{"formula": "interstitially incorporated O₂ molecule in amorphous indium-zinc oxide (In:Zn molar ratio of 5:1)", "case": "at a site beside a void where it rests at charge 0 as a triplet O2 molecule, with O bonded to In at 2.37 Å, In at 2.44 Å, and O bonded to no metal, Fermi level at the conduction band minimum, against O2 gas", "xc": "r2SCAN meta-GGA", "remark": "a learned potential made the glass; not checked against measurements, and a related check on crystals missed; without dispersion; one site in one model; in a larger cell the conduction band may take its electrons; includes a lasting rearrangement of the glass", "E_f (q = -1) [eV]": 0.61}
{"formula": "initially bare Cu(111), after adsorbing 18.2 H per nm²", "case": "removal of one surface atom as CuH(g), 0.66 nm² cell", "xc": "rev-vdW-DF2//r2SCAN+rVV10", "remark": "not checked against measurements; an upper bound", "ΔE_rem (minimum over sites found, any ligands supplied by the surface) [eV]": 3.70}
{"formula": "monoclinic hafnium dioxide", "case": "(N(O)–Hᵢ) defect complex, charge -1, spin 1/2, on the O site with 3 Hf at a mean 2.08 Å, about C1 symmetry, nucleus: Hf with 6 O at 2.11 to 2.25 Å, 1 N at 2.15 Å and 1 H at 2.39 Å, with the most spin", "xc": "HSE06 hybrid DFT", "remark": "this charge is never the stable one", "Voronoi atomic spin population ρ [electrons]": 0.256, "Ns↑ − Ns↓ in the atom's PAW sphere [electrons]": 0.001, "atomic p spin population ρp (PAW sphere) [electrons]": 0.003, "d-projected spin magnetization within the atom's PAW sphere [electrons]": 0.228}
{"formula": "gas-phase decomposition of the Si(SiH₃)Cl₃⁻ anion to SiH₃⁻ and neutral SiCl₃", "xc": "ωB97M-V//ωB97X-D3(BJ)", "remark": "not checked against measurements", "D(0 K) [eV]": 2.48}
{"formula": "antipolar HfO₂ (orthorhombic, Pbca, No. 61) with cation-site occupancies of 6.25% Gd and 6.25% Sc and a compensating O-site vacancy fraction of 3.12%", "case": "σ = 0, single SQS configuration, Hf₂₈Gd₂Sc₂O₆₂", "xc": "r2SCAN+rVV10", "average AIM (Bader) charge of Gd [e]": 2.22, "average AIM (Bader) charge of Hf [e]": 2.72, "average AIM (Bader) charge of Sc [e]": 2.13, "average AIM (Bader) charge of O [e]": -1.37}
{"formula": "wurtzite aluminium nitride", "case": "(V(Al)–Hᵢ) defect complex, charge +1, spin 3/2, about Cs symmetry, nucleus: Al with 4 N at 1.87 to 1.88 Å, 1.88 Å from the atom with the most spin, mean of 2 alike, the higher in isotropic coupling's size of 2 such", "xc": "DD-PBE0 on HSE06 geometries", "remark": "a state with opposed spins is lower; the ground state is unsure; the sign means little, as η is near 1", "quadrupole coupling constant CQ(²⁷Al) [MHz]": 3.02}
{"formula": "solid Sc(C7H9O2)3 (C7H9O2 has SMILES CC(=O)C1=C([O-])CCC1)", "case": "molecular crystal, space group P21/c, 4 formula units per primitive cell, hypothetical packing copied from the Al analogue", "xc": "rev-vdW-DF2", "remark": "this method missed its lab check on differences between like compounds; this functional's sublimation energies depend on the pseudopotentials", "ΔE_sub (static, no vibrations) [kJ mol⁻¹]": 188.9, "sublimation enthalpy at 298 K from the static energy with a −2RT correction [kJ mol⁻¹]": 183.9, "energy cost of breaking up the lattice into free molecules without geometry relaxation [kJ mol⁻¹]": 193.5, "ΔE_intra (crystal conformation → relaxed gas-phase conformation) [kJ mol⁻¹]": -4.6}
{"formula": "zircon-type ZrSiO₄", "case": "point defect V(Si), charge -1, spin 1/2, about C1 symmetry, nucleus: Zr with 8 O at 1.95 to 2.37 Å, 4.3 Å from the atom with the most spin", "xc": "PBEsol on HSE06 geometries", "remark": "the state is in doubt", "e²qQ/h (⁹¹Zr) [MHz]": -44.2, "Voronoi atomic spin population ρ [electrons]": 0.004}
{"formula": "polar orthorhombic ZrO₂ (space group Pca2_1) with 3.12% of the cations replaced by Ba and 6.25% by Ta", "case": "fully relaxed (zero stress), one Zr₂₉Ta₂BaO₆₄ SQS realization, single ferroelectric domain, Voigt axes 1 ∥ long lattice vector and 3 ∥ P counted from fluorite", "xc": "DFT-LDA", "remark": "not checked against measurements", "elastic stiffness C11 [GPa]": 376, "elastic stiffness C22 [GPa]": 373, "elastic stiffness C33 [GPa]": 340, "elastic stiffness C23 [GPa]": 127, "elastic stiffness C13 [GPa]": 119, "elastic stiffness C12 [GPa]": 158}
{"formula": "Cl-terminated Si(100)-(2×1), one Cl per dimer atom", "case": "etch step (*Si)GeCl3 + HCl(g) → *SiH + GeCl4(g) (HCl breaking the last Ge-Si back bond; once the site has reacted with 2 Cl2; Ge in place of the reacting Si atom), 1.18 nm^2 surface supercell", "xc": "transition-state theory on r2SCAN+rVV10", "remark": "this method missed its lab check on barriers; includes the strain of a crowded layer", "log10 of the reaction rate per free site (s⁻¹) from the gas at 1 Torr and 25 °C": 2.6, "log10 of the reaction rate per free site (s⁻¹) from the gas at 1 Torr and 250 °C": 3.2, "log10 of the reaction rate per free site (s⁻¹) from the gas at 1 Torr and 600 °C": 3.7, "lg(k/s⁻¹) at 25 °C, reactant state an intermediate": 1.3, "lg(k/s⁻¹) at 250 °C, reactant state an intermediate": 5.4, "lg(k/s⁻¹) at 600 °C, reactant state an intermediate": 7.5}
{"formula": "a-Si₃N₄ surface at coverages of 4.3 nm⁻² for NH₂ and 4.3 nm⁻² for NH", "case": "etch step (*N)2(*NH)Si(NH2) + HF(g) → (*N)2(*NH)SiF + NH3(g) (HF replacing NH2, with a neighbouring group of the surface as the proton's relay), reacting Si initially has N nearest neighbors at 1.71, 1.71, 1.81 and 1.85 Å and loses its bond to the one at 1.71 Å, 1.16 nm² cell", "xc": "HSE06-D3(BJ)//r2SCAN+rVV10", "remark": "not checked against measurements; one patch of a glass that a learned potential made; one site of one small amorphous model; the surface is metastable, as it has a lower form", "energy change on adsorption of the intact reactant (negative if bound) [eV]": -0.55}
{"formula": "isolated neutral Sn–Pt diatomic system", "case": "lowest-lying state found, unrestricted orbitals", "xc": "scalar-relativistic r2SCAN", "⟨S²⟩(R = 0.9 Å)": 2.01, "⟨S²⟩(R = 1 Å)": 2.01, "⟨S²⟩(R = 1.1 Å)": 2.01, "⟨S²⟩(R = 1.2 Å)": 2.01, "⟨S²⟩(R = 1.3 Å)": 2.03, "⟨S²⟩(R = 1.4 Å)": 2.01}